Computed values

crystal, symmetry, case, method, remark, "min(E_T − E_V, E_C − E_T) for the deepest defect level in DD-RSH-CAM [eV]", E_C − E_D of interstitial hydrogen (DD-RSH-CAM) [eV]
LiAs3O8, C2/m, H interstitial (H_i), a hydrogen-like model (on r2SCAN+rVV10's band mass), a hydrogen-like estimate, 0.02, 0.02